At the hybrid DFT (HSE06) level, C8H14Cu2N6O5 (space group C2/c) shows a calculated bandgap of 3.88 eV.
According to DFT (r2SCAN), Ba2Pt6InAl (space group R-3m) has a density of states at the Fermi energy including spin-orbit interaction of 0.12 per eV per atom.
At the r2SCAN+rVV10 shifted to the HSE06 gap level, CsAgPu$_{2}$S$_{4}$ (space group Cmcm) shows a calculated excess of the optical onset over the energy gap of 0.32 eV, a photon energy at which the direct absorption coefficient reaches 10 μm⁻¹ of 1.98 eV, a 589 nm absorption coefficient due to k-conserving transitions of 12 per μm and a photovoltaic efficiency limit of a 0.5 μm film from direct optical transitions of 22.6 %.
At the DFT (r2SCAN) level, V$_{2}$CrCo$_{3}$ (space group Cmmm) shows an elastic tensor component C$_{11}$ of 338 GPa, an elastic tensor component C$_{12}$ of 91.7 GPa, an elastic tensor component C$_{13}$ of 166 GPa, an elastic tensor component C$_{22}$ of 335 GPa, an elastic tensor component C$_{23}$ of 161 GPa and an elastic tensor component C$_{33}$ of 277 GPa.
At the DFT (r2SCAN) level, Sc$_{2}$Fe$_{2}$Ga$_{2}$C (space group C2/m) shows an average Bader volume of Sc of 11.0 Å³, an average Bader volume of Fe of 13.4 Å³, an average Bader volume of Ga of 21.1 Å³ and an average Bader volume of C of 13.5 Å³.
According to DFT (r2SCAN), La$_{2}$NiPt$_{3}$As$_{4}$ (space group P$\bar{4}$m2) has a bare plasma frequency ω$_{pl}$ of 3.66 eV, a root mean square (RMS) electron velocity on the Fermi surface of 6.02 ×10⁵ m/s, a ρ$_{0}$ × λ of 22.8 ×10⁻¹⁶ Ω m², a plasma frequency along the direction where it is lowest of 2.22 eV, a largest intraband plasma frequency of 4.20 eV and a resistivity–mean free path product along the best axis of 17.2 ×10⁻¹⁶ Ω m².
At the DFT (r2SCAN) level, Sr2Ir2In (space group C2/c) shows a perceptual lightness L* of 74, a colour parameter a* of -1, a CIELAB b* of 2 and a C* value in CIELAB color space of 2.
According to r2SCAN+rVV10, the 119Sn Mössbauer spectrum of SnGeS$_{3}$ (space group P2$_{1}$/c) has a δ(Sn) relative to CaSnO$_{3}$ or SnO$_{2}$ of 3.69 mm/s, a Mössbauer quadrupole splitting of tin of 1.12 mm/s, an EFG V$_{zz}$ (Sn) of -13.4 ×10²¹ V/m² and an electric field gradient asymmetry η at the tin nucleus of 0.18.